DFT results

Formula & Symmetry & Functional & N(E$_{F}$) [per eV per atom] \\
\hline
tetragonal Nb-Zn-Ga compound NbZnGa$_{2}$ & I-4m2 & r²SCAN & 0.31 \\
trigonal Y-Mg-Rh compound Y$_{2}$MgRh$_{3}$ & P-3m1 & r²SCAN & 0.30 \\
monoclinic Ag-Al compound Ag$_{4}$Al$_{7}$ & Cm & r²SCAN & 0.30 \\
tetragonal Sr-Mg-Sn compound SrMg$_{4}$Sn$_{3}$ & P4/mmm & r²SCAN & 0.11 \\
Ag2Au3Al2 & C2/m & r²SCAN & 0.26 \\
trigonal hafnium titanium carbide HfTi$_{2}$C$_{3}$ & P-3m1 & r²SCAN & 0.13 \\
Zr6TaIr5 & Cmmm & r²SCAN & 0.52 \\
FeSn2 & I4/mcm & r²SCAN & 0.18 \\
rhombohedral Sc-Mg-Au compound ScMg$_{8}$Au$_{6}$ & R-3 & r²SCAN & 0.37 \\
Ca2Pd9Bi & P4/mmm & r²SCAN & 0.62 \\
Ni2CuZn & I4/mmm & r²SCAN & 0.54 \\
tetragonal zirconium nickel tin antimonide Zr$_{10}$NiSnSb$_{4}$ & I422 & r²SCAN & 0.68 \\
tetragonal Zr-V-Fe compound Zr$_{3}$VFe$_{4}$ & P4/mmm & r²SCAN & 0.71 \\
tetragonal Pd-Al compound Pd$_{3}$Al$_{2}$ & I4/mmm & r²SCAN & 0.30 \\
cubic sodium zirconium osmium oxide Na$_{2}$ZrOsO$_{6}$ & Fm-3m & r²SCAN & 0.30 \\
hexagonal Sr-Rh-Zn compound SrRh$_{2}$Zn$_{3}$ & P6/mmm & r²SCAN & 0.22 \\
hexagonal Ta$_{3}$GeB$_{2}$ & P6$_{3}$/mmc & r²SCAN & 0.38 \\
orthorhombic Pd-Cu-Au compound Pd$_{2}$CuAu$_{3}$ & Cmmm & r²SCAN & 0.37 \\
hexagonal nickel niobium antimonide Ni$_{2}$NbSb & P6$_{3}$/mmc & r²SCAN & 0.24 \\
Sc5ZrCo6 & Cmmm & r²SCAN & 0.36 \\
orthorhombic Zn-Ga-Sn compound Zn$_{2}$Ga$_{3}$Sn & Cmcm & r²SCAN & 0.34 \\
ZrFeP & P4/nmm & r²SCAN & 0.27 \\
tetragonal titanium aluminum silicide TiAl$_{2}$Si & I4/mmm & r²SCAN & 0.45 \\
cubic aluminum titanium nitride AlTi$_{3}$N$_{4}$ & Pm-3m & r²SCAN & 0.37 \\
tetragonal copper gold telluride CuAuTe$_{2}$ & I-42d & r2SCAN+rVV10 & 0.67 \\
Ti4Ta2Ga3C3 & C2/c & r²SCAN & 0.35 \\
monoclinic Sr-In-Ga compound SrInGa & C2/m & r²SCAN & 0.24 \\
cubic Cu-Ti-Ga compound Cu$_{2}$TiGa & Fm-3m & r²SCAN & 0.39 \\
tetragonal strontium manganese iridium oxide Sr$_{2}$MnIrO$_{6}$ & I4/m & r2SCAN+U & 0.42 \\
MgAu6Sn & P4/mmm & r²SCAN & 0.32 \\
orthorhombic magnesium iron boride Mg$_{2}$FeB$_{6}$ & Pbam & r²SCAN & 0.20 \\
orthorhombic chromium iron aluminum boride CrFe$_{2}$AlB$_{4}$ & Pmmm & r²SCAN & 0.32 \\